Compound, Symmetry, Case, Theory, Lowest optical-branch frequency at the BZ center (negative for an imaginary mode) [cm^-1]
Zr2LaKO6, Amm2, -, DFT (PBEsol), -31.67
trigonal Te, P3_121, "ε_[11-20] = +1.5%, uniaxial", DFT (LDA), 78.72
SiC7, P-43m, "biaxial ε∥ = +0.8%, (001) plane", GFN1-xTB (tight binding), 493.1
InAl5As6, Pmm2, -, PET-MAD-S 1.6 (machine-learned potential), 53.25
B2 AlRu, Pm-3m, -2% uniaxial strain along [111], DFT (PBEsol), 317.2
AlTlSiO4, P6_3, -, SevenNet-l3i5 (machine-learned potential), 32.82
PbSiC2, R3m, -, DFT (PBEsol), 137.1
SnSi5, I-4m2, -, GFN1-xTB (tight binding), 66.56
L12 SnPd3, -, "ε_[111] = -0.5%, uniaxial", DFT (PBE), 101.9
SiGe, P63mc, "-4.5% biaxial strain in the (0001) plane, other dimensions held", DFT (LDA), 51.68
HfSiS, P4/nmm, at 6 GPa, CHGNet 0.3.0 (machine-learned potential), 74.47
MoSeTe, -, "2D slab, strained -1.2% along both in-plane axes", DFT (PBEsol), 138.0